1. (10-2) HfIn2S3 surface (P2_1/m): DFT-r2SCAN surface energy per unit area 0.11 J m⁻²
2. (102) ZnCdMg2S4 surface (I-42m): r2SCAN+rVV10 surface energy per unit area 0.70 J m⁻²
3. (110) ZnPtTb2 surface (Fm-3m): DFT-r2SCAN surface energy per unit area 1.03 J m⁻²
4. Cs2Ge2S5 (C2/c), (010) surface: r2SCAN+rVV10 surface energy per unit area 0.22 J m⁻²
5. (11-26) Zr9O2N4 surface (P-3c1): DFT-r2SCAN surface energy per unit area 2.11 J m⁻²
6. (20-3) high-pressure monoclinic niobium trisulphide surface: r2SCAN+D4 surface energy per unit area 0.26 J m⁻²
7. (001) InCu2Zr2 surface (P4_2/mnm): DFT-r2SCAN surface energy per unit area 1.91 J m⁻²
8. ZnCr2O4 (Fd-3m), (111) surface: r2SCAN+U surface energy per unit area 2.17 J m⁻²